Calculated properties

transition-state theory on rev-vdW-DF2//r²SCAN+rVV10 run on methylated amorphous SiO2 with 2.8 × 10¹⁴ Si-CH3/cm² and 1.4 × 10¹⁴ OH/cm² (SiOCH model), Si(NCO)4 adsorbed on a full inhibitor layer of (dimethylamino)trimethylsilane (bound by SiMe3(NMe2) + H* → SiC3H9* + C2H7N; 0.7 per nm²), in-plane cell area 1.45 nm², pressure of the gas 10 Pa (remark: not checked against measurements; one patch of a glass that a learned potential made; the slab may have a lower form; with estimated vibrations) finished: log10 of the equilibrium fractional coverage by the intact molecule, ignoring reactions (250 °C) = -8.4
transition-state theory on rev-vdW-DF2//r²SCAN+rVV10 run on clean TiN(100) surface, reaction Mo(CO)6 → Mo(CO)5* + CO* at a full inhibitor layer of methanesulfonic acid (bound by MeSO3H → CH3SO3* + ½ H2; 5.6 per nm²), less one molecule per cell,, in-plane cell area 1.78 nm², pressure of the gas 10 Pa (remark: not checked against measurements; a surface atom is drawn up, over an unknown barrier; from a constrained structure, not a true saddle; its electronic state is in doubt; the final products' energy is unknown; with estimated vibrations) finished: log10 of the net rate per site in s⁻¹, ignoring competing reactions (150 °C) = -48.5, log10 of the net rate per site in s⁻¹, ignoring competing reactions (250 °C) = -39.6, log10 of the net rate per site in s⁻¹, ignoring competing reactions (350 °C) = -33.6
r²SCAN+rVV10 run on bare Ru(0001), tetrakis(dimethylamido)hafnium adsorbed on a full inhibitor layer of chlorotrimethylsilane (bound by SiMe3Cl → SiC3H8Cl* + ½ H2; 2.5 per nm²), less one molecule per cell,, 1.57 nm² cell (remark: the inhibitors move aside, over an unknown barrier) finished: shortest distance from the molecule's N to the surface's Ru = 2.15 Å, shortest distance from the molecule's Hf to the surface's Ru = 2.87 Å, height of the precursor's Hf above the undisturbed layer's top heavy atom = -2.0 Å, net Bader charge of the adsorbed molecule = 0.14 e
optB88-vdW//r²SCAN+rVV10 run on H-terminated Si(110) (one H per top-layer Si atom), reaction Si-H* + Hf(MeCp)2Me(OMe) → Si-Me* + HfH(MeCp)2(OMe) (Hf(MeCp)2Me(OMe) = methoxo(methyl)bis(methylcyclopentadienyl)hafnium), 1.25 nm² periodic slab model (remark: not checked against measurements) finished: reaction energy (from the separated reactants to the adsorbed products) = -1.13 eV, reaction energy (from the separated reactants to the separated products) = -0.20 eV, desorption energy of the gaseous product = 0.93 eV
rev-vdW-DF2//r²SCAN+rVV10 run on amorphous HfO2 with 6.7 OH per nm², reaction O-H* + InCp → O-In* + CpH (InCp = (cyclopentadienyl)indium), 1.19 nm² cell (remark: not checked against measurements; one patch of a glass that a learned potential made) finished: reaction energy (from the separated reactants to the adsorbed products) = -0.53 eV, reaction energy (from the separated reactants to the separated products) = -0.13 eV, desorption energy of the gaseous product = 0.40 eV
transition-state theory on rev-vdW-DF2//r²SCAN+rVV10 run on pristine Cu(111), H2O adsorbed on a full inhibitor layer of butanoic acid (bound by nPrCOOH → C4H7O2* + ½ H2; 6.1 per nm²), in-plane cell area 1.48 nm², pressure of the gas 10 Pa (remark: r2SCAN+rVV10 missed its lab check on layers' densities and losses; includes a rearrangement of the surface; may be too slow, as its settled product isn't used) finished: log10 of the equilibrium fractional coverage by the intact molecule, ignoring reactions (250 °C) = -7.2
r²SCAN+rVV10 run on OH-terminated wz-CoO(0001), 5.7 bridge-bonded OH per nm², a model for cobalt's native oxide, reaction O-H* + Hf(NMe2)4 → O-Hf(NMe2)3* + HNMe2 (Hf(NMe2)4 = tetrakis(dimethylamido)hafnium) at a full inhibitor layer of 3-hexyne (bound by hexyne + H* → C6H11*; 2.8 per nm²), less one molecule per cell,, 1.40 nm² periodic slab model finished: Bader charge of the reacting O atom at the transition state = -1.25 e, Bader charge of the reacting H atom at the transition state = 0.56 e, Bader charge of the reacting Hf atom at the transition state = 2.52 e, Bader charge of the reacting N atom at the transition state = -1.26 e
rev-vdW-DF2//r²SCAN+rVV10 run on amorphous Si3N4 with 4.3 NH2 and 4.3 NH per 100 Å² of surface, reaction N-[C6H12BO2]* + HfCl4 → N-HfCl3* + [C6H12BO2]Cl at a full inhibitor layer of pinacolborane (bound by HBpin + H* → BC6H12O2* + H2; 1.7 per nm²), less one molecule per cell,, 1.16 nm² periodic slab model (remark: not checked against measurements; its edge-sharing tetrahedra may be unusually reactive; one patch of a glass that a learned potential made; the slab has a lower form) finished: transition-state energy (relative to the separated reactants) = 0.53 eV, activation barrier (from the adsorbed state) = 2.32 eV, reaction energy (from the separated reactants to the adsorbed products) = -0.27 eV, reaction energy (from the separated reactants to the separated products) = 0.38 eV
transition-state theory on rev-vdW-DF2//r²SCAN+rVV10 run on (2×1)-reconstructed Si0.5Ge0.5(100) with each dimer atom capped by one H, reaction Ge-H* + Hf(NEtMe)4 → Ge-Hf(NEtMe)3* + HNEtMe (Hf(NEtMe)4 = tetrakis(ethylmethylamido)hafnium), in-plane cell area 1.22 nm², pressure of the gas 10 Pa (remark: this method missed its lab check on sticking probabilities; crowded by its periodic images; one random arrangement of the alloy) finished: Arrhenius activation energy of the reaction from the adsorbed state (250 °C) = 0.28 eV, log10 of the rate constant of the reaction from the adsorbed state in s⁻¹ (250 °C) = 10.3, log10 of the reverse rate constant in s⁻¹ (250 °C) = 12.6, log10 of the reaction probability per collision (250 °C) = -2.5
r²SCAN+rVV10 run on amorphous MoO3 with 4.1 OH/nm² (model of the native oxide on Mo), reaction C6H6N* + H2 → aniline + H* at a full inhibitor layer of aniline (bound by aniline + OH* → C6H6N* + H2O; 2.7 per nm²), 1.46 nm² periodic slab model (remark: this method missed its lab check on layers' densities and losses; a structure isn't fully relaxed; one patch of a glass that a learned potential made) finished: reaction energy (from the separated reactants to the separated products) = 1.18 eV, desorption energy of the gaseous product = 0.78 eV
r²SCAN+rVV10 run on pristine W(110), reaction MoCl5 → MoCl5* (between the inhibitors) at a full inhibitor layer of FC6H4NH2 (bound by FC6H4NH2 → C6H5NF* + ½ H2; 2.7 per nm²), 1.48 nm² periodic slab model (remark: not checked against measurements; the inhibitors move aside, over an unknown barrier; the top may be a constrained point on the way into the layer) finished: transition-state energy (relative to the separated reactants) = -0.34 eV
transition-state theory on r²SCAN+rVV10 run on a-Al2O3 at 7.2 OH nm⁻² with surface-bound O-Co(CO)2* from the CpCo(CO)2 + O-H* ligand-exchange step with cyclopentadiene elimination, reaction Co(CO)2* + H2 → CoH(CO)2* + H* (with that H on an atom that held the fragment), in-plane cell area 1.11 nm², pressure of the gas 10 Pa (remark: not checked against measurements; one patch of a glass that a learned potential made; the product can fall back, so it assumes a further step that takes 1 s; the slab has a lower form; with estimated vibrations) finished: log10 of the net rate per site in s⁻¹, ignoring competing reactions (150 °C) = -16.3, log10 of the net rate per site in s⁻¹, ignoring competing reactions (250 °C) = -15.4, log10 of the net rate per site in s⁻¹, ignoring competing reactions (350 °C) = -14.9, log10 of the net rate per site in s⁻¹, ignoring competing reactions (450 °C) = -14.4